Simulation summary

cassiterite (SnO2) by r2SCAN+rVV10 → harmonic average of the effective mass of holes over crystal directions 1.412 m0
MgZn2O3 (space group I-4m2), +1.5% uniaxial strain along [001] by GLLB-SC → harmonic average of the effective mass of holes over crystal directions 0.810 m0
B3 AlAs, uniaxial [110] strain of -1.2% by DFT (PBEsol) → harmonic average of the effective mass of holes over crystal directions 0.249 m0, energy difference ΔE with respect to the unstrained lattice 1.104 meV/atom, uniaxial stress (tension positive) -1.287 GPa
AlGaInP3 (space group #156) by LAK → harmonic average of the effective mass of holes over crystal directions 0.321 m0
α-GeTe (space group #160), (0001) in-plane biaxial strain of +1.6%, no out-of-plane cell relaxation by DFT (PBE) → harmonic average of the effective mass of holes over crystal directions 0.288 m0 [experiment: GeTe (R3m): hole mass 0.3 m_e (2e+20 carriers per cm³, density-of-states)]
rock-salt NaBr (space group Fm-3m), at 2 GPa by DFT (PBE) → harmonic average of the effective mass of holes over crystal directions 0.908 m0
zinc-blende GaAs by DFT (PBEsol) → harmonic average of the effective mass of holes over crystal directions 0.064 m0, isotropic shear modulus μ (Hill approximation) 42.95 GPa, Young's modulus (Voigt–Reuss–Hill average) 106.9 GPa, elastic modulus C11 109.7 GPa, elastic modulus C12 49.88 GPa [experiment: hole mass 0.5 m_e (298 K), shear modulus 48.8 GPa (zincblende, isotropic polycrystal average), Young's modulus 118 GPa, C11 120 GPa (zincblende), C12 56.6 GPa (298 K)]
rhombohedral KNbO3 (space group R3m) by optB88-vdW (remark: doubtful) → harmonic average of the effective mass of holes over crystal directions 1.738 m0
rock-salt PbSe (space group #225), biaxial ε_∥ = +2.25%, (001) plane by DFT (PBEsol) (remark: doubtful: the gap is so narrow that the bands may be inverted) → harmonic average of the effective mass of holes over crystal directions 0.112 m0 [experiment: unstrained PbSe (Fm-3m): hole mass 0.34 m_e (weighted average)]
AlBN2 (space group Cm) by GLLB-SC → harmonic average of the effective mass of holes over crystal directions 0.826 m0
marcasite-type OsP2 (space group #58) by DFT (PBE) (remark: doubtful) → harmonic average of the effective mass of holes over crystal directions 1.057 m0
wurtzite AlN (space group #186), uniaxial [11-20] strain of +1% by DFT (PBEsol) → harmonic average of the effective mass of holes over crystal directions 0.647 m0, energy difference ΔE with respect to the unstrained lattice 0.995 meV/atom, uniaxial stress (tension positive) 3.079 GPa
ZnO (space group F-43m), at 10 GPa by RPBE → harmonic average of the effective mass of holes over crystal directions 0.401 m0 [experiment: ZnO (wurtzite, P63mc) at ambient pressure: hole mass 0.59 m_e (single value)]
Zn2CdS2Te (space group #156) by DFT (PBE) (remark: doubtful: the gap is so narrow that the bands may be inverted) → harmonic average of the effective mass of holes over crystal directions 0.191 m0
ordered In0.5Al0.5N (space group #160) by DFT (PBE) → harmonic average of the effective mass of holes over crystal directions 0.345 m0
ordered AlP0.5As0.5 (space group #156), biaxial ε_∥ = +2.4%, (11-20) plane by r2SCAN meta-GGA → harmonic average of the effective mass of holes over crystal directions 0.340 m0, energy difference ΔE with respect to the unstrained lattice 13.23 meV/atom, mean in-plane stress (negative in compression) 3.992 GPa
GaInScN3 (space group #156) by DFT (PBE) → harmonic average of the effective mass of holes over crystal directions 0.670 m0
ordered AlAs0.25Sb0.75 (space group #115) by DFT-LDA → harmonic average of the effective mass of holes over crystal directions 0.183 m0
half-Heusler SnCoTa by DFT-LDA → harmonic average of the effective mass of holes over crystal directions 1.190 m0
3C-GaP, biaxial ε_∥ = -1.5%, (001) plane by r2SCAN meta-GGA → harmonic average of the effective mass of holes over crystal directions 0.228 m0, energy difference ΔE with respect to the unstrained lattice 4.462 meV/atom, mean in-plane stress (negative in compression) -2.364 GPa [experiment: unstrained GaP (sphalerite, F-43m): hole mass 0.67 m_e]
rock-salt MgS (space group #225) by DFT (PBEsol) → harmonic average of the effective mass of holes over crystal directions 0.484 m0, isotropic shear modulus μ (Hill approximation) 54.96 GPa, Young's modulus (Voigt–Reuss–Hill average) 133.6 GPa, elastic modulus C11 153.1 GPa, elastic modulus C12 40.97 GPa
CdZnS2 (space group P-4m2) by GLLB-SC → harmonic average of the effective mass of holes over crystal directions 0.402 m0
ordered In0.5Al0.5P (space group #115), biaxial ε_∥ = +0.8%, (100) plane by DFT (PBEsol) → harmonic average of the effective mass of holes over crystal directions 0.242 m0, isotropic shear modulus μ (Hill approximation) 38.05 GPa, Young's modulus (Voigt–Reuss–Hill average) 97.24 GPa, energy difference ΔE with respect to the unstrained lattice 1.342 meV/atom, mean in-plane stress (negative in compression) 1.179 GPa
antifluorite Li2Se by DFT (PBE) → harmonic average of the effective mass of holes over crystal directions 0.586 m0
ZnSiN2 (space group R-3m) by DFT (PBEsol) → harmonic average of the effective mass of holes over crystal directions 0.666 m0, isotropic shear modulus μ (Hill approximation) 126.8 GPa, Young's modulus (Voigt–Reuss–Hill average) 326.0 GPa, elastic modulus C11 547.8 GPa, elastic modulus C12 133.6 GPa
BaF2 (space group Fm-3m), on the lattice of PbF2 by GLLB-SC (remark: doubtful) → harmonic average of the effective mass of holes over crystal directions 3.488 m0
cubic BAs (space group F-43m) by DFT (PBEsol) → harmonic average of the effective mass of holes over crystal directions 0.231 m0
Al2GaP3 (space group #119), uniaxial [001] strain of +1.6% by DFT-LDA → harmonic average of the effective mass of holes over crystal directions 0.299 m0, energy difference ΔE with respect to the unstrained lattice 1.445 meV/atom, uniaxial stress (tension positive) 1.471 GPa
Al2InN3 (space group #156) by r2SCAN+SOC (remark: doubtful) → harmonic average of the effective mass of holes over crystal directions 0.618 m0
AlGa2P2As (space group #8) by rSCAN → harmonic average of the effective mass of holes over crystal directions 0.259 m0
AgK3Br4 (space group #221) by r2SCAN meta-GGA (remark: doubtful) → harmonic average of the effective mass of holes over crystal directions 0.881 m0
w-BN (space group P63mc), at 10 GPa by r2SCAN meta-GGA → harmonic average of the effective mass of holes over crystal directions 0.667 m0